LC-ωPBE-D3(BJ)/SMD//B3LYP-D4 with no outer waters and a literature proton hydration energy predicts that the dissociation of aqueous [Ga(H3SiO4)(H2O)5]²⁺ into [Ga(H3SiO4)(OH)(H2O)4]⁺ and H⁺ (ligand, in any protonation state: silicate) (remark: the same calculation in ωB97M-V/SMD missed its lab check; the method's mean absolute error on like measurements is 4.1 log units) has a pKa (25 °C) of 0.3.